Computed values

Task: estimate the DFT-LDA result for a (001)-oriented surface of ZrKF₅ in Immm, no. 71 (9.1 Å thick film).
Answer: valence band maximum below the vacuum level 9.74 eV

Q: What does AM05 give for neutral antisite Pt on the Sn sublattice (6-fold site) in Sn₄AgPt₂ in R3̄m, no. 166 (pure-element reservoirs, 28-atom supercell) (remark: doubtful: it includes the strain energy of another functional's geometry)?
A: The defect formation energy is 1.23 eV.

Task: estimate the AM05+SOC result for Ga at the In position in In₂Pt in Fm3̄m, no. 225 (6.25% Ga-doped).
Answer: density of states within about 0.4 eV of the Fermi energy 0.428 states/eV per atom

Q: What does vdW-DF-C09 give for Si at the P position (4-fold site) in Zn₂Ag₂Sr₃P₄ in P3̄m1, no. 164 (1 out of 16) (remark: doubtful: it includes the strain energy of another functional's geometry)?
A: The ΔE_sub is 1.44 eV.

Task: estimate the rev-vdW-DF2 result for a neutral vacancy on the Sc sublattice (site 4 of 4) in AlIn₂Sc₄N₇ in Cm, no. 8 (pure-element reservoirs, 42-atom supercell) (remark: doubtful: it includes the strain energy of another functional's geometry).
Answer: defect formation energy 8.87 eV

Task: estimate the r²SCAN result for a (100)-oriented surface of CoRhCaP₂ in I4̄m2, no. 119 (5.8 Å thick film).
Answer: density of states within about 0.2 eV of the Fermi energy 0.484 states/eV per atom and largest local spin magnetic moment μ_spin 0.099 Bohr magnetons

Task: estimate the PBE0 result for HfCu₂Se₃ in P2₁/m, no. 11.
Answer: calculated energy gap 1.84 eV

Q: What does r²SCAN give for the (11-20) surface of CuAlF6 in R-3 (4.8 Å film)?
A: The net magnetization is 0.00 μB per atom.

Q: What does HSE give for AgAuZrHf in P4mm, no. 99 (remark: doubtful: it includes the strain energy of another functional's geometry)?
A: The formation energy from the elements is -0.35 eV atom⁻¹.

Task: estimate the DD-r²SCANH result for Pb at the Ga position (site 2 of 3) in AlGa₃In₂P₆ in Pm, no. 6 (1 out of 6).
Answer: calculated electronic gap between occupied and empty levels 0.000 eV

Q: What does mBEEF give for ZnCu₂Sc₂ in P4/mbm, no. 127?
A: The density of states within about 0.2 eV of the Fermi energy is 0.883 states/eV per atom.

Task: estimate the TASK result for Ti substituting for V (site 3 of 3) in Ba2V3O9 in P21 (1 in 6).
Answer: net spin magnetic moment per cell 1 Bohr magnetons and largest local spin magnetic moment μ_spin 1.091 Bohr magnetons

Q: What does GGA-PBEsol give for CdHg2Zn2Te5 in C2 (remark: without LO-TO splitting)?
A: The highest phonon wavenumber at q = 0 (without LO–TO splitting) is 177 cm⁻¹.

Task: estimate the r²SCAN+rVV10 result for Pd at the Ir position in ZnIrY in Cmcm, no. 63 (1 out of 12).
Answer: density of states within about 0.4 eV of the Fermi energy 0.455 states/eV per atom

Q: What does GGA-PBEsol give for a (101̄1)-oriented surface of Fe₆V₇ in R3̄m, no. 166 (8.0 Å thick film) (remark: doubtful)?
A: The mean NN distance is 2.333 Å, the film thickness measured between the outermost atomic centers is 7.321 Å and the minimum distance between any two atoms is 2.299 Å.

Task: estimate the r²SCAN result for a neutral vacancy on the Si sublattice in In₂GeSiO₇ in Cm, no. 8 (supercell of 44 atoms).
Answer: calculated largest spacing between adjacent energy levels near the Fermi level 1.499 eV and calculated electronic gap between occupied and empty levels 1.499 eV

Q: What does HSEsol give for SnZnNa₂S₄ in I4̄2m, no. 121?
A: The V/N is 24.3 Å³/atom.

Q: What does optPBE-vdW give for a neutral Ba interstitial in Ba₅Ge₂Bi in I4/mcm, no. 140 (pure-element reservoirs, 32-atom supercell) (remark: doubtful: it includes the strain energy of another functional's geometry)?
A: The defect formation energy is 1.78 eV.

Task: estimate the rev-vdW-DF2 result for a (101̄0)-oriented surface of GaHf₂N in P6₃/mmc, no. 194 (5.5 Å thick film) (remark: doubtful: it includes the strain energy of another functional's geometry).
Answer: specific surface energy 2.30 J m-2

Task: estimate the BLYP result for Be₂MgP₂ in P3̄m1, no. 164 (remark: doubtful: it includes the strain energy of another functional's geometry).
Answer: formation energy from the elements -0.57 eV atom⁻¹

Q: What does PBEsol+DMFT give for a (100)-oriented surface of MnNb₂Si₂ in P4/mbm, no. 127 (6.3 Å thick film) (remark: not the ground state)?
A: The largest screened d-shell local moment in the paramagnetic phase is 3.235 Bohr magnetons and the largest instantaneous d-electron local moment is 3.468 Bohr magnetons.

Q: What does HSE give for the (11-20) surface of CoNiCu4 in P3m1 (3.7 Å film) (remark: doubtful: it includes the strain energy of another functional's geometry)?
A: The specific surface energy is 1.53 J m-2.

Task: estimate the HSE result for the (001) surface of Pd2B in Pnnm (6.2 Å film).
Answer: calculated energy gap 0.00 eV

Q: What does r²SCAN give for the (100) surface of InGa2P2Sb in Imm2 (8.1 Å film)?
A: The EA is 3.92 eV.